Q: What does r²SCAN give for Ta₂Co₂AlSb in I-42d (temperature: 300 K)?
A: The frequency below which phonons contribute 50% of κ_L in 100 nm grains is 87 cm⁻¹ and the frequency below which phonons contribute 90% of κ_L in 100 nm grains is 175 cm⁻¹.

Task: estimate the r²SCAN result for Ag₂Cr₂RhS₆ in C2/m (temperature: 300 K).
Answer: frequency below which phonons contribute 50% of κ_L in 100 nm grains 79 cm⁻¹ and frequency below which phonons contribute 90% of κ_L in 100 nm grains 159 cm⁻¹

Task: estimate the r²SCAN+rVV10 result for CuZn2GaTe4 in I-42m (at 300 K).
Answer: frequency below which phonons contribute 50% of κ_L in 100 nm grains 50 cm⁻¹ and frequency below which phonons contribute 90% of κ_L in 100 nm grains 94 cm⁻¹

Task: estimate the r²SCAN result for SbO(AsO₄) in C2/c (temperature: 600 K).
Answer: frequency below which phonons contribute 50% of κ_L in 100 nm grains 75 cm⁻¹ and frequency below which phonons contribute 90% of κ_L in 100 nm grains 240 cm⁻¹

Q: What does r²SCAN give for ScUS₃ in Cmcm (temperature: 600 K)?
A: The frequency below which phonons contribute 50% of κ_L in 100 nm grains is 79 cm⁻¹ and the frequency below which phonons contribute 90% of κ_L in 100 nm grains is 215 cm⁻¹.

Task: estimate the r²SCAN result for ZnCo₂Te₄ in Fd-3m (temperature: 600 K).
Answer: frequency below which phonons contribute 50% of κ_L in 100 nm grains 49 cm⁻¹ and frequency below which phonons contribute 90% of κ_L in 100 nm grains 109 cm⁻¹

Task: estimate the r²SCAN result for La₄O₄Se₃ in Amm2 (temperature: 300 K).
Answer: frequency below which phonons contribute 50% of κ_L in 100 nm grains 67 cm⁻¹ and frequency below which phonons contribute 90% of κ_L in 100 nm grains 316 cm⁻¹

Q: What does r²SCAN+U give for MnCrO₄ in Cmcm (temperature: 600 K)?
A: The frequency below which phonons contribute 50% of κ_L in 100 nm grains is 87 cm⁻¹ and the frequency below which phonons contribute 90% of κ_L in 100 nm grains is 195 cm⁻¹.

Task: estimate the r²SCAN+rVV10 result for YPSe3S in P-1 (at 300 K).
Answer: frequency below which phonons contribute 50% of κ_L in 100 nm grains 34 cm⁻¹ and frequency below which phonons contribute 90% of κ_L in 100 nm grains 161 cm⁻¹

Q: What does r²SCAN give for PrY₃S₆ in P2₁/m (temperature: 600 K)?
A: The frequency below which phonons contribute 50% of κ_L in 100 nm grains is 60 cm⁻¹ and the frequency below which phonons contribute 90% of κ_L in 100 nm grains is 135 cm⁻¹.

Task: estimate the r²SCAN result for SnSi2O6 in C2/c (at 600 K).
Answer: frequency below which phonons contribute 50% of κ_L in 100 nm grains 91 cm⁻¹ and frequency below which phonons contribute 90% of κ_L in 100 nm grains 411 cm⁻¹

Task: estimate the r²SCAN result for Nd3WO6(BO3) in P63 (at 600 K).
Answer: frequency below which phonons contribute 50% of κ_L in 100 nm grains 50 cm⁻¹ and frequency below which phonons contribute 90% of κ_L in 100 nm grains 242 cm⁻¹

Q: What does r²SCAN give for rhombohedral B₄C (temperature: 300 K)?
A: The frequency below which phonons contribute 50% of κ_L in 100 nm grains is 272 cm⁻¹ and the frequency below which phonons contribute 90% of κ_L in 100 nm grains is 492 cm⁻¹.

Q: What does r²SCAN+U give for LaMnO4 in P21/c (at 600 K)?
A: The frequency below which phonons contribute 50% of κ_L in 100 nm grains is 55 cm⁻¹ and the frequency below which phonons contribute 90% of κ_L in 100 nm grains is 316 cm⁻¹.

Task: estimate the r²SCAN result for O3-NaScO₂ (temperature: 600 K).
Answer: frequency below which phonons contribute 50% of κ_L in 100 nm grains 163 cm⁻¹ and frequency below which phonons contribute 90% of κ_L in 100 nm grains 381 cm⁻¹

Q: What does r²SCAN give for Mg2Co3CrS8 in R-3m (at 300 K)?
A: The frequency below which phonons contribute 50% of κ_L in 100 nm grains is 94 cm⁻¹ and the frequency below which phonons contribute 90% of κ_L in 100 nm grains is 248 cm⁻¹.